gaseous BH2(CO), name: carbonyldihydridoboron; PBE0-D3(BJ)//ωB97X-D3(BJ) (remark: not checked against measurements); IE_v: 9.13 eV; adiabatic ionization energy (AIE): 8.86 eV; vertical electron affinity EA_v: 0.94 eV; electron affinity E(optimized neutral) − E(optimized anion): 1.08 eV; VDE (anion): 1.19 eV
gaseous GeH3Et, name: ethylgermane; PBE0-D3(BJ)//ωB97X-D3(BJ) (remark: not checked against measurements); IE_v: 10.36 eV; adiabatic ionization energy (AIE): 9.28 eV